First-principles data

Crystal; Space group; System; Functional; Remark; Result
cubic diamond (C); -; V_C-Sn_C, overall spin moment 1 μB when the defect charge is -1, 0 μB when it is -2; r2SCAN meta-GGA; this method missed its lab check; "transition level ε(−1/−2) measured from the VBM 2.71 eV; transition level ε(−1/−2) measured down from the CBM 1.64 eV"
amorphous Al₂O₃/amorphous InGaZnO₄ heterostructure; -; "Zn atom (bonded to 4 O at 1.87 to 2.16 Å; 2.3 Å from the defect's centre; 0.8 Å into the amorphous InGaZnO4 from the interface) at an O vacancy (charge +2; 0.2 Å into the amorphous InGaZnO4 from the interface) in a stack"; HSE06 ΔSCF; "atoms' shifts narrowly missed their lab check; one small model of the interface; includes a wider rearrangement of the stack"; core-level shift (CLS) of Zn 2p from its mean binding energy inside the pristine (defect-free) amorphous InGaZnO₄ 0.52 eV
MoC; P-6m2; Ga on C's site, rich limits set by the pure elements or spontaneous vacancies, ignoring other compounds; r2SCAN meta-GGA; not checked against measurements; "Ga impurity formation energy in the Mo-rich limit, referenced to bulk Ga 4.50 eV; Ga impurity formation energy in the C-rich limit, referenced to bulk Ga 4.93 eV"
amorphous In-Ga-Zn oxide (In:Ga:Zn = 4:1:1); -; "In atom (bonded to 5 O; 3.64 Å from the defect) at an O vacancy with one H 2.9 Å away (charge -1; as H on metal; the missing O was bonded to 3 In and 1 Zn; the metals nearest to the vacant site are In at 1.9 Å, In at 2.1 Å, Zn at 2.2 Å, In at 2.2 Å and In at 3.6 Å)"; r2SCAN meta-GGA; "not checked against measurements; a learned potential made the glass; it may ionize in a larger cell; metals trap two of the electrons, and in HSE06 such forms are almost never as stable as charge +1; without the cell's charged background, about 0.2 eV higher per unit of positive charge; with the core hole its sign may differ"; "In 1s binding energy shift without final-state effects, relative to the In average in the defect-free film -0.30 eV; In 1s binding energy shift in the initial-state approximation, relative to the same atom without the defect 0.11 eV"